Simulation summary

In$_2$GaSb$_3$ in I$\bar{4}$m2
functional: LAK
calculated band gap: 0.3 eV

α-sodium cobalt oxide, biaxially strained by +1% in the (0001) plane
functional: LDA (VWN)
electron effective mass: 1.09 electron masses

CuAu-ordered In$_{0.5}$Ga$_{0.5}$P
functional: GFN1-xTB (tight binding)
energy of mixing from InP and GaP in the F-43m structure: -126 meV/atom

AlB2-type titanium diboride in P6/mmm, biaxially strained by -4.5% in the (0001) plane
functional: GGA-PBEsol
resistivity times mean free path, ρλ (along c): 22.71 10⁻¹⁶ Ω m²
energy relative to the unstrained cell: 81.26 meV/atom
mean in-plane stress, positive in tension: -37.34 GPa

rock-salt PbSe in Fm-3m
functional: GGA-PBE
hole mass (harmonic mean over directions): 0.110 m_e
observed: hole mass = 0.34 m_e (300 K)

ordered Mg$_{0.25}$Zn$_{0.75}$Se in I$\bar{4}$2m
functional: GGA-PBEsol
density: 4.774 g/cm³
mean distance to the nearest neighbour: 2.459 Å
lattice constant a: 5.717 Å
lattice constant c: 11.41 Å
mean distance from the Se site to its 4 nearest neighbours: 2.475 Å

InP (indium phosphide), uniaxially strained by +2% along [111]
functional: GW (G₀W₀@PBE)
calculated smallest direct gap: 1.048 eV
observed: InP (F-43m): band gap = 1.3 eV (p-type)

HfNbN in P4/nmm
functional: WC
density of states within about 0.2 eV of the Fermi level: 0.471 states/eV per atom